Simulation summary

r²SCAN on HSE06 geometries run on monoclinic O2Zr, interstitial zirconium (Zr_i), charge +3, spin 1/2, about C1 symmetry, nucleus: Zr with 7 O at 2.01 to 2.26 Å, 2.96 Å from the atom with the most spin finished: spin density integrated over the atom's Voronoi cell = 0.028 electrons
PBEsol on HSE06 geometries run on 4H-SiC (P63mc), O on C's site next to interstitial F, 4H polytype, charge 0, spin 1/2, on the quasi-cubic site of C, about Cs symmetry, nucleus: Si with 4 C at 1.88 to 1.89 Å, 5.0 Å from the atom with the most spin, mean of 2 alike finished: spin density integrated over the atom's Voronoi cell = 0.006 electrons
r²SCAN on HSE06 geometries run on diamond cubic Si, complex of a substitutional germanium dopant and the carbon interstitial (Ge_Si–C_i), charge +1, spin 1/2, about Cs symmetry, nucleus: Si with 1 C at 1.77 Å and 2 Si at 2.29 Å, 1.77 Å from the atom with the most spin (remark: sensitive to the k-mesh) finished: spin density integrated over the atom's Voronoi cell = 0.006 electrons
hybrid DFT (HSE06) run on m-HfO2, ruthenium interstitial (Ru_i), charge -1, spin 1/2, about C1 symmetry, nucleus: Hf with 7 O at 2.04 to 2.24 Å, 4.48 Å from the atom with the most spin (remark: this charge is never the stable one) finished: spin density integrated over the atom's Voronoi cell = 0.013 electrons, s-orbital spin population in the atom's PAW sphere = 0.001 electrons, PAW-sphere p spin population of the atom = 0.001 electrons, d-orbital spin population in the atom's PAW sphere = 0.012 electrons
r²SCAN on HSE06 geometries run on wurtzite AlN (P63mc), Al on N's site, charge -1, spin 1/2, about Cs symmetry, nucleus: N with 4 Al at 1.85 to 1.93 Å, 3.33 Å from the atom with the most spin, mean of 2 alike finished: spin density integrated over the atom's Voronoi cell = 0.013 electrons
r²SCAN on HSE06 geometries run on N2OSi2 (Cmc2_1), boron on the silicon site (B_Si), charge 0, spin 1/2, about C1 symmetry, nucleus: Si with 1 O at 1.61 Å and 3 N at 1.69 to 1.81 Å, 1.81 Å from the atom with the most spin, mean of 2 alike finished: spin density integrated over the atom's Voronoi cell = -0.004 electrons
DD-PBE0 on HSE06 geometries run on ordered Hf0.5Zr0.5O2 (Pc), complex of an oxygen vacancy and a zirconium vacancy (V_O–V_Zr), polar orthorhombic phase, Hf and Zr in alternate (001) planes, charge -3, spin 1/2, on the O site with 1 Hf and 2 Zr at a mean 2.11 Å, about C1 symmetry, nucleus: Hf with 7 O at 2.03 to 2.28 Å, 3.5 Å from the atom with the most spin finished: spin density integrated over the atom's Voronoi cell = 0.009 electrons
hybrid DFT (HSE06) run on zincblende Si0.5Ge0.5, carbon interstitial (C_i), an ordered alloy, charge -1, spin 1/2, about Cs symmetry, nucleus: Ge with 4 Si at 2.37 to 2.40 Å, 3.72 Å from the atom with the most spin, mean of 2 alike finished: spin density integrated over the atom's Voronoi cell = 0.027 electrons, s-orbital spin population in the atom's PAW sphere = 0.004 electrons, PAW-sphere p spin population of the atom = 0.009 electrons, d-orbital spin population in the atom's PAW sphere = 0.002 electrons
DD-PBE0 on HSE06 geometries run on alpha-quartz O2Si, complex of arsenic on the silicon site and nitrogen on the oxygen site (As_Si–N_O), charge -1, spin 1/2, about C1 symmetry, nucleus: Si with 4 O at 1.61 to 1.62 Å, 3.14 Å from the atom with the most spin (remark: this charge is never the stable one) finished: spin density integrated over the atom's Voronoi cell = 0.005 electrons
r²SCAN on HSE06 geometries run on β-N4Si3, germanium on the nitrogen site (Ge_N), charge 0, spin 1/2, on the N site with 3 Si at a mean 1.73 Å, about C3h symmetry, nucleus: Si with 4 N at 1.74 to 1.76 Å, 3.37 Å from the atom with the most spin, mean of 6 alike (remark: this charge is never the stable one) finished: spin density integrated over the atom's Voronoi cell = 0.001 electrons
PBEsol on HSE06 geometries run on zinc-blende GaAs (F-43m), interstitial C, charge 0, spin 1, about Cs symmetry, nucleus: Ga with 1 C at 1.97 Å and 3 As at 2.43 to 2.54 Å, 1.97 Å from the atom with the most spin, the higher in isotropic coupling's size of 2 such finished: spin density integrated over the atom's Voronoi cell = 0.031 electrons
hybrid DFT (HSE06) run on GaInO4Zn (P2/m), complex of tin on the indium site and a zinc-on-gallium antisite (Sn_In–Zn_Ga), Ga and Zn ordered in rows, charge +1, spin 1/2, on the In site with 6 O at a mean 2.19 Å, about Cs symmetry, nucleus: Sn with 6 O at 2.07 to 2.11 Å, part of the defect, 5.81 Å from the atom with the most spin finished: spin density integrated over the atom's Voronoi cell = 0.000 electrons
r²SCAN on HSE06 geometries run on C (Fd-3m), substitutional chlorine dopant (Cl_C), charge -2, spin 1/2, about Cs symmetry, nucleus: C with 4 C at 1.53 to 1.54 Å, 3.73 Å from the atom with the most spin, mean of 2 alike finished: spin density integrated over the atom's Voronoi cell = 0.011 electrons
hybrid DFT (HSE06) run on bixbyite O3Y2, nitrogen on the oxygen site (N_O), charge +2, spin 1/2, about C1 symmetry, nucleus: Y with 5 O at 2.17 to 2.28 Å and 1 N at 2.55 Å, 2.55 Å from the atom with the most spin, mean of 2 alike finished: spin density integrated over the atom's Voronoi cell = 0.018 electrons, s-orbital spin population in the atom's PAW sphere = 0.002 electrons, PAW-sphere p spin population of the atom = 0.014 electrons, d-orbital spin population in the atom's PAW sphere = 0.009 electrons, f component of the site's PAW-sphere spin magnetisation = 0.003 electrons
r²SCAN on HSE06 geometries run on rutile SnO2 (P42/mnm), F on O's site next to a vacancy of Sn, charge -2, spin 1/2, about C1 symmetry, nucleus: Sn with 6 O at 2.06 to 2.08 Å, 3.57 Å from the atom with the most spin finished: spin density integrated over the atom's Voronoi cell = -0.001 electrons
DD-PBE0 on HSE06 geometries run on wurtzite GaN, complex of a gallium vacancy and a nitrogen vacancy (V_Ga–V_N), charge +3, spin 3/2, about Cs symmetry, nucleus: Ga with 4 N at 1.93 to 1.94 Å, 1.94 Å from the atom with the most spin, mean of 2 alike, the lower in isotropic coupling's size of 2 such (remark: a state with opposed spins is lower; the ground state is unsure) finished: spin density integrated over the atom's Voronoi cell = -0.001 electrons